Calculated properties

With r2SCAN with semicore states, we obtain for a Zn atom (bonded to 4 O at 1.88 to 2.01 Å) in amorphous phase of In-Ga-Zn-O with 3:2:1 cation stoichiometry (defect-free, quenched sample 3) (remark: such values missed their lab check; a learned potential made the glass) a ⁶⁷Zn C_Q of -23.6 MHz.
With rev-vdW-DF2, we obtain for the reaction Ru(chd)(CO)3* → Ru(chd)(CO)2* + CO* on Ru(10-15) precovered with 5.9 O per nm² (1.69 nm² cell, chd: 1,3-cyclohexadiene) (remark: this method missed its lab check on clean surfaces' barriers; the layer rearranges into a higher form than its reference, and a lower one may exist; the search may have missed a lower arrangement of the layer; it binds differently on the clean surface) a transition-state energy relative to that on the clean surface, both referenced to the gas phase of 1.53 eV.
With hybrid DFT (HSE06), we obtain for interstitial O near the interface of SiO2 on Si(110) (1.2 Å into the Si from interface 2, bonded to 2 Si at charge 0, bonded to 2 Si at charge -2) (remark: one site in one model; its rebonding leaves an atom further out short of a bond; a charge may be bound only by the small cell) a total spin magnetisation in charge state -1 of 1 μB, a shortest bond length of the O atom, to Si, charge state -1 of 1.665 angstrom, an IAO atomic charge of O for the defect in charge state -1 of -0.94 e and a largest local magnetic moment by Hirshfeld analysis, on Si, charge state -1 of 0.24 μB.
With DD-PBE0 on HSE06 geometries, we obtain for the Mo$_{In}$-Ga$_{In}$ complex in bixbyite indium oxide (space group Ia$\bar{3}$, cubic) (charge +1, spin 1, on the In site with 6 O at a mean 2.18 Å and the In site with 6 O at a mean 2.19 Å, about C1 symmetry, nucleus: O with 1 Mo at 2.00 Å, 1 Ga at 2.24 Å and 2 In at 2.24 to 2.27 Å, 2.0 Å from the atom with the most spin) (remark: the sign means little, as η is near 1) a ¹⁷O nuclear quadrupole coupling e²Qq/h of 2.62 MHz.
With DFT (r2SCAN), we obtain for near-interfacial V_O defect with one N atom added, a-ZrO$_2$ on a-Al$_2$O$_3$ (0.1 Å into the amorphous Al2O3 from interface 1) (remark: one site in one model; a metastable level in HSE06; the same calculation in HSE06 missed its lab check) a +2/+1 trap level above the valence band edge of amorphous ZrO$_2$ of 1.13 eV and a +1/0 trap level above the valence band edge of amorphous ZrO$_2$ of 1.07 eV.
With r2SCAN+rVV10, we obtain for the reaction Y* + 3 F* + 2 SiH4(g) → Y vacancy + YH2F(g) + 2 SiH3F(g) at a top Y atom (originally bonded to 3 O and 3 F) on fluorinated bixbyite Y2O3(111), with 3.1 F per nm² (1.94 nm² cell) (remark: this method missed its lab check on which materials etch) a net reaction energy per atom removed of 11.32 eV.
With HSE06-D3(BJ)//r2SCAN+rVV10 with a ωB97M-V cluster correction, we obtain for the etch step (*Ge)3GeI + I2(g) → (*Ge)2GeI2 + *GeI (I2 breaking the Ge-Ge back bond) on Ge(111) terminated with one H per outermost Ge atom (1.25 nm² cell) (remark: r2SCAN+rVV10 missed its lab check on barriers; a ligand bridges two atoms, which the equation doesn't show; a lower path may exist; other bonds change too) an activation barrier in the reverse direction of 0.32 eV.
Calculations on potassium diffusion by exchange with a vacancy in zirconium carbide (space group Fm$\bar{3}$m, cubic) (on Zr's site, paired with a vacancy of Zr) with RPBE on r2SCAN geometries (remark: not checked against measurements; a lower path may be missing; activation energies built on it missed their lab check) yield a migration barrier in all three dimensions of 4.49 eV and an E$_{saddle}$,max (solute hops) − E$_{min}$ (solute–vacancy pair) of 4.49 eV.
With hybrid DFT (HSE06), we obtain for the La$_{Zr}$-La$_{Zr}$ complex in zircon-type ZrSiO$_4$ (charge -1, spin 1/2, about Cs symmetry, nucleus: Zr with 8 O at 2.08 to 2.32 Å, 4.53 Å from the atom with the most spin) (remark: the isotropic part lacks core polarization) an axial hyperfine parameter b of ⁹¹Zr (defined by A∥ = a + 2b) of -2.78 MHz.
Calculations on the aqueous cleavage of the Si-N bond of SiF3-NHSiH3 (a cluster model of silicon nitride) by acid hydrolysis with H3O⁺ (2 further explicit waters, etchant at 1 mol/L, associative path) with ωB97M-V/C-PCM//B3LYP-D4 (remark: this method missed its lab check; the change with temperature is unreliable; ωB97M-V's Si-N barriers are far below those from measured etch rates) yield a decadic logarithm of the Eyring–Polanyi rate per bond in s⁻¹ at 80 °C with etchant at 1 mol dm⁻³ of 2.1 and a decadic logarithm of the Eyring–Polanyi rate per bond in s⁻¹ at 160 °C with etchant at 1 mol dm⁻³ of 2.5.
With transition-state theory on r2SCAN+rVV10 with RPBE's prefactor, we obtain for a single Au adatom at a close-packed step of fcc Co(100) (remark: this method missed its lab check on barriers) an edge-diffusion jump rate per path along the base of the step at 25 °C of 1.2e+09 s⁻¹, an edge-diffusion jump rate per path along the base of the step at 100 °C of 5.2e+09 s⁻¹, an edge-diffusion jump rate per path along the base of the step at 250 °C of 2.7e+10 s⁻¹ and an edge-diffusion jump rate per path along the base of the step at 400 °C of 6.7e+10 s⁻¹.
Calculations on the band of the scissor of NH2 bonded to Si (7 modes per cell) at the reacting site before the step N-H* + HfI4 → N-HfI3* + HI on (0001) surface of β-Si$_3$N$_4$ bearing 6.0 NH$_2$ and 6.0 NH per square nanometer (1.5 nm² cell) with rev-vdW-DF2 (remark: such values missed their lab check in r2SCAN+rVV10) yield an ω$_{harm}$ (intensity-weighted mean) of 1486 1/cm.
With PW6B95-D3(BJ)//ωB97X-D3(BJ), we obtain for the gas-phase reaction Rh(hfac)(CO)$_2$ + CH$_3$CH$_2$I → Rh(C$_2$H$_5$)(hfac)I(CO)$_2$ (hfac: hexafluoroacetylacetonate) (remark: the same calculation in ωB97M-V missed its lab check on activation energies; backside and radical paths weren't searched) an enthalpy of the singlet transition state relative to the separated reactants at 298 K of 126.7 kJ/mol.
With DFT (r2SCAN), we obtain for an O atom (bonded to 4 Zn; 2.58 Å from the defect) at interstitial H (charge +1; as a hydroxyl; nearest metals Zn at 2.2 Å, Ga at 2.3 Å, Zn at 2.4 Å, Zn at 2.6 Å and Ga at 2.6 Å) in amorphous oxide of Ga and Zn in the atomic ratio 1:1 (remark: not checked against measurements; a learned potential made the glass; without the cell's charged background, about 0.2 eV higher per unit of positive charge; with the core hole its sign may differ) an initial-state oxygen 1s core-electron binding energy minus its mean value in the film without defects of 0.00 eV and an initial-state chemical shift of the O 1s XPS binding energy from the same atom's defect-free value of 0.32 eV.
Calculations on an ordered monolayer of the phosphonic acid C6H2F5O3P (R-PO(OH)2 → RPO3H* + ½ H2, R = pentafluorophenyl) on pristine Pt(111) (3.75 molecules per nm², 2 per cell) with BEEF-vdW on rev-vdW-DF2 geometries (remark: not checked against measurements; includes a rearrangement of the surface) yield a SAM formation energy per molecule vs the unfunctionalized surface and gas-phase precursor (negative if exothermic) of -0.78 eV.
With LAK with a full core hole on r2SCAN geometries, we obtain for an O atom (of a hydroxyl; neighbours Ga at 1.89 Å (which has 4 O), Zn at 1.96 Å (4 O); H at 0.988 Å; 0.99 Å from the defect) at interstitial H (charge +1; as a hydroxyl; nearest metals Ga at 2.3 Å, Zn at 2.6 Å, Ga at 2.7 Å, Zn at 2.9 Å and Zn at 3.1 Å) in amorphous oxide of Ga and Zn in the atomic ratio 1:5 (remark: such values missed their lab check; a learned potential made the glass) an O K-edge XANES onset shift (same atom, with defect minus without) of 1.96 eV and a defect-induced shift of the same atom's O K-edge absorption centroid of 0.75 eV.
With hybrid DFT (HSE06), we obtain for the Zn$_{Ga}$-Zn$_{Ga}$ complex in monoclinic gallium oxide (charge -1, spin 1/2, on the Ga site with 4 O at a mean 1.84 Å and the Ga site with 4 O at a mean 1.84 Å, about Cs symmetry, nucleus: Ga with 6 O at 1.95 to 2.02 Å, 3.46 Å from the atom with the most spin) (remark: the isotropic part lacks core polarization) an A$_{iso}$(⁶⁹Ga) of -7.21 MHz and a ⁶⁹Ga anisotropic hyperfine parameter b (A∥ = a + 2b) of 0.43 MHz.
Calculations on Os$_{Al}$ in nickel monoaluminide (space group Pm$\bar{3}$m, cubic) with DFT (r2SCAN) (remark: not checked against measurements) yield an Os impurity formation energy, referenced to bulk Os and bulk Al of 2.67 eV.
Calculations on thermal ALD of Rh on the Rh(100) surface from cyclopentadienylrhodium dicarbonyl and H$_2$ (doses: 10 Pa for 2 s then 100 Pa for 10 s, with 5 s purges) with a mean-field microkinetic model on optB88-vdW//rev-vdW-DF2 (worse than guessing on published processes) (remark: this model missed its lab check; the precursor already loosens a ligand as it lands; the model has no sink for the precursor's carbon, so any that stays limits growth; no sign that the precursor is stable; the window has gaps) yield an atomic layer deposition window, upper temperature (scanned 50–400 °C) of 150 °C.
With PW6B95-D3(BJ)//ωB97X-D3(BJ), we obtain for the gas-phase abstraction SiH(CH3)3 + Cl → SiH(CH2)(CH3)2 + HCl a ΔH of reaction at 298 K of -7.2 kJ/mol.
Calculations on interstitial Li at the Ga core of the perfect 60° dislocation in GaP (space group F-43m) (Burgers vector 1/2⟨110⟩, line along ⟨110⟩, glide plane (111), core structure: glide set, with a 5/7 ring and a single period, one defect per 15.4 Å of line) with DFT (r2SCAN) (remark: not checked against measurements; includes the potential of a charged line, which depends on the cell) yield a Fermi level above the bulk VBM at which the defect at the core changes between charge states +1 and 0 of 0.72 eV and a Fermi level above the bulk VBM at which the defect at the core changes between charge states 0 and -1 of 0.80 eV.
Calculations on AlH$_2$(ads) → AlH(ads) + H(ads) on RuAl(110) with mixed Al/Ru termination with harmonic transition-state theory on rev-vdW-DF2 (remark: this method missed its lab check on barriers) yield a log10(k$_1$/s⁻¹), forward step, T = 200 °C of 12.9, a log10(k$_1$/s⁻¹), forward step, T = 300 °C of 13.0, a log10(k$_1$/s⁻¹), forward step, T = 400 °C of 13.0 and a log10 of the backward rate constant in site⁻¹ s⁻¹ at 300 °C and unit coverages of 11.8.
With HSE06-D3(BJ)//r2SCAN+rVV10, we obtain for the reaction Fe(CH3)* + F* + CH4(g) → Fe(CH3)2* + HF(g) at a top Fe atom (originally bonded to 5 F) on 5-coordinated surface site of FeF$_3$ (01$\bar{1}$2) (1.33 nm² cell) (remark: not checked against measurements; a state may be metastable; its electronic state is in doubt) a reaction energy of ligand uptake of 2.19 eV.
Calculations on a Ga atom (bonded to 4 O; 3.12 Å from the defect) at an O vacancy holding one H (charge -1; as H on metal; the missing O was bonded to 1 In and 3 Ga; nearest metals Ga at 1.8 Å, Ga at 2.0 Å, In at 2.5 Å, Ga at 2.5 Å and Ga at 3.1 Å) in amorphous phase of In-Ga-Zn-O with 1:4:1 cation stoichiometry with DFT (r2SCAN) (remark: such values missed their lab check; a learned potential made the glass; metals trap two of the electrons, and in HSE06 such forms are almost never as stable as charge +1) yield a ⁷¹Ga C_Q of 15.8 MHz and an EFG asymmetry parameter η of 0.42.
With rev-vdW-DF2, we obtain for the band of the bend of OH bonded to Si (mixed with the Si-O stretch of OH bonded to Si; one mode per cell) at the reacting site after the step O-MoCl3(OH)* + H2O → O-MoCl2(OH)2* + HCl (earlier: MoCl5 binds at O-H and loses Cl as HCl, then H2O replaces the grafted group's Cl with OH, releasing HCl) on SiO$_2$(101) (α-cristobalite, 4.9 single silanols/nm²) (1.6 nm² cell) (remark: such values missed their lab check in r2SCAN+rVV10; the product may have lower forms) a ν̃_harm of 993 1/cm.
With r2SCAN+rVV10, we obtain for a Ge•(Si₂Ge) dangling bond near the relaxed Si$_{0.25}$Ge$_{0.75}$(001)/SiO$_2$ boundary (0.9 Å into the Si0.25Ge0.75 from interface 1, total charge 0, reaction: Ge-H + H2O → Ge-OH + H2) (remark: one path at one site in one model; an end point may not be fully relaxed; the products have a lower arrangement; not checked against measurements) a final-state energy relative to the isolated neutral passivated site and gas-phase H$_2$O of 0.44 eV.
Calculations on the reactant complex of the gas-phase reaction Mo(cyclo[CH2CHCHCHCHCHCH])(CO)2 + Si(OH)3(Si(OH)3) → Mo(cyclo[CH2CHCHCHCHCHCH])(Si(OH)3)2(CO)2 (singlet; second reactant: a molecular model of an oxygen vacancy, which is an Si-Si bond; surface modeled: silica) with ωB97X-D3(BJ) yield an entropy relative to the separated reactants at 298 K and 1 bar of -201.3 J/(mol K), a Mo–O distance for the extra bond between the two reactants of 2.26 angstrom, a Mayer bond order of the additional Mo–O bond between the two reactants of 0.23 and a q$_{Hirshfeld}$ (first reactant fragment) of -0.03 e.
With DFT (r2SCAN), we obtain for an O atom (neighbours Ga at 1.91 Å (which has 5 O), Ga at 1.92 Å (4 O), Zn at 1.97 Å (4 O), Ga at 2.28 Å (5 O); 3.67 Å from the defect) at interstitial H (charge -1; as H on metal; nearest metals Ga at 1.8 Å, Zn at 1.8 Å, Zn at 2.8 Å, In at 2.9 Å and Ga at 3.1 Å) in amorphous phase of In-Ga-Zn-O with 1:3:2 cation stoichiometry (remark: not checked against measurements; a learned potential made the glass; usually not the lowest form at this charge; without the cell's charged background, about 0.2 eV higher per unit of positive charge; with the core hole its sign may differ) an initial-state oxygen 1s core-electron binding energy minus its mean value in the film without defects of -0.60 eV and an initial-state chemical shift of the O 1s XPS binding energy from the same atom's defect-free value of -0.44 eV.
Calculations on Mn substituting for Si at the tetragonal MoSi$_2$(110)/N-terminated TiN(111) coincidence interface (one solute atom per 0.71 nm², matched at 4:9 surface cells, rotated by 0.1°, TiN strained by 0.9% and 0.6%) with DFT (r2SCAN) (remark: not checked against measurements; an idealized interface, with no sites tried inside the TiN; the host has moments that may be an artifact; the fracture surfaces are metastable) yield a surface segregation energy of a substitutional solute from bulk MoSi$_2$ onto the MoSi$_2$ fracture surface (< 0 when bound) of -1.30 eV.
With HSE06 on r2SCAN+rVV10 geometries, we obtain for barium-doped Hf$_{0.5}$Zr$_{0.5}$O$_2$, antipolar orthorhombic phase (Pbca), 3.12% of cation sites doped, 1.56% of oxygen sites vacant as compensation (clamped to the polar phase's (001) plane at 0% biaxial strain, in its own lowest orientation, one quasi-random Zr16Hf15BaO63 cell) (remark: not checked against measurements) a highest occupied level relative to that of the polar Pca2_1 film, aligned at the anions of -0.08 eV and a CBM relative to the polar Pca21 film's CBM, anion-aligned of 0.04 eV.
Calculations on the Fe$_{i}$-Au$_{Si}$ complex in silicon (charge +1, spin 1, about Cs symmetry, nucleus: Au with 4 Si at 2.33 to 2.49 Å and 1 Fe at 2.59 Å, part of the defect, 2.59 Å from the atom with the most spin) with hybrid DFT (HSE06) (remark: transition-metal guests' couplings missed their lab check; may be spin-contaminated; the orbital term is left out, and may be large) yield a ¹⁹⁷Au isotropic hyperfine coupling constant of 25.9 MHz and a ¹⁹⁷Au hyperfine anisotropy parameter (A$_∥$ − a$_{iso}$)/2 of -5.39 MHz.
Calculations on B on Ga's site next to Sn on Ga's site in wurtzite GaN (space group P63mc) (charge +1, C1 symmetry) with HSE06 at r2SCAN's lattice yield an average distance between the defect B atom and 3 neighboring N atoms of 1.651 angstrom.